{"compound": "Rb2GeTeO6", "space_group": "R3", "system": "gap: HSE06, wavelength: 589, thickness: 500", "method": "HSE06 (with PBE's spin-orbit coupling added)", "calculated excess of the least direct gap over the band gap with spin-orbit coupling [eV]": 0.17}